DFT results

formula	case	theory	remark	areal density of contacts from the film's O to the electrode's Mo [per nm²]	shortest length of contacts from the film's O to the electrode's Mo [Å]	mean length of contacts from the film's O to the electrode's Mo [Å]	areal density of contacts from the film's Zr to the electrode's Mo [per nm²]	shortest length of contacts from the film's Zr to the electrode's Mo [Å]	mean length of contacts from the film's Zr to the electrode's Mo [Å]
a shorted capacitor of polar (Pca21) Hf0.5Zr0.5O2 (001) between Mo(110) electrodes	8 cation planes thick, ordered alloy, bcc Mo strained to fit the film, abrupt single-domain model, polarization counted from cubic fluorite, with Nb in place of the metal of the electrode's first plane at its top interface, polarized away from the top interface, at the interface that the polarization points toward	r2SCAN+rVV10	not checked against measurements	11.4	2.12	2.18	13.9	2.79	3.17